Calculated properties

ZrS in P4/nmm, -1% biaxial strain in the (001) plane | LDA (VWN) | theoretical energy band gap 0.00 eV [measured: unstrained ZrS (NaCl type, Fm-3m): band gap 0 eV (a metal, no gap)]